{"formula": "Ge", "sg": "Ia-3, No. 206", "xc": "MACE-MPA-0 (machine-learned potential)", "ΔE relative to the 2H diamond structure [meV/atom]": 123.1}
{"formula": "diamond cubic Si", "xc": "r²SCAN", "remark": "doubtful: it includes the strain energy of another functional's geometry", "ΔE relative to the 2H diamond structure [meV/atom]": -13.40}